{"compound": "palladium silver oxide PdAgO₃", "space_group": "Cmmm", "system": "substitutional N on the O site (NO) (3-fold site), 1 of 18 replaced", "method": "r²SCAN+rVV10", "remark": "doubtful: it includes the strain energy of another functional's geometry", "substitutional energy [eV]": 2.7}
{"compound": "Mn₂Ga₂Sn intermetallic", "space_group": "P-3m1", "system": "(0001) slab, d_slab = 9.9 Å", "method": "GGA-PBEsol", "work function φ [eV]": 4.5}
{"compound": "ordered Sn₀.₂₅Ge₀.₇₅", "space_group": "Pmm2", "method": "EV93", "mean density of states in a window of roughly ±0.2 eV centred on EF [states/eV per atom]": 0.027}
{"compound": "TiRePd₅Cu intermetallic", "space_group": "Immm", "method": "PBEsol+DMFT", "computed band gap Eg [eV]": 0.0}